[TASK] CsNbO3 (space group R3m), at the lattice parameters of TlNbO3: calculated band gap = 3.75 eV
[GW (G0W0 from HSE06)] rock-salt ZnO (space group Fm-3m), +0.75% uniaxial strain along [001] (remark: doubtful: the differences between the cells may be largely numerical noise or rounding): calculated band gap = 3.13 eV; vs measured: unstrained ZnO (phase not stated): band gap = 3.2 eV (near room temperature)
[GW (G0W0 from r2SCAN)] Tl2PtCl6 (space group Fm-3m): calculated band gap = 3.64 eV
[PBEsol+SOC] CaPdCu2 (space group R3m): calculated band gap = 0.00 eV
[hybrid DFT (HSE06)] ZrGeO4 (space group I-4m2): calculated band gap = 4.76 eV
[hybrid DFT (HSE06)] Ba3SrO4 (space group Cmmm): calculated band gap = 3.42 eV
[DFT (r2SCAN)] Na4RaP2 (space group R-3m): calculated band gap = 1.22 eV
[hybrid DFT (HSE06)] zinc-blende SiGe (space group F-43m), +0.5% uniaxial strain along [110]: calculated band gap = 1.09 eV; vs measured: Si0.5Ge0.5 (alloy, amorphous): optical gap = 1.45 eV (film, hydrogenated a-Si,Ge:H, about 50 at.% Ge, glow discharge, Tauc plot)
[evGW@r2SCAN] K2ZnPbO4 (space group P2/m): calculated band gap = 3.18 eV
[hybrid DFT (HSE06)] Cs3AuBr2 (space group I4/mmm), at the lattice parameters of Cs3AuI2: calculated band gap = 3.40 eV
[HISS] CoGaGe (space group F-43m): calculated band gap = 0.00 eV
[PBEsol+D3(BJ)] alpha-Sn (space group Fd-3m), +1% biaxial strain in the (110) plane: calculated band gap = 0.00 eV; vs measured: unstrained Sn (α (gray tin), Fd-3m): band gap = 0.0 eV (zero-gap)
[hybrid DFT (HSE06)] ScRh3B2 (space group P6/mmm), +3% shear deformation between [0001] and [1-100]: calculated band gap = 0.00 eV
[DFT (r2SCAN)] MgCdSSe (space group R3m), (0001) plane strained biaxially by -2.25%, remaining dimensions unchanged: calculated band gap = 1.91 eV
[HSE12] Ta2SbAsO10 (space group P-4): calculated band gap = 4.84 eV
[EV93] Y2Se3 (space group C2/m), (001) plane strained biaxially by +3%, remaining dimensions unchanged: calculated band gap = 1.71 eV